crystal; symmetry; theory; total magnetic moment per atom [Bohr magnetons per atom]
K2C2N8·2H2O; P21/c; r²SCAN+rVV10; 0.00